DFT results

Within r2SCAN+rVV10, AcBi2 [Cmcm] is found to have a formation energy per atom of -0.84 eV/atom.
Y2Au6Cd [I4/mmm] was studied in PBEsol, where its formation energy per atom equals -0.61 eV/atom.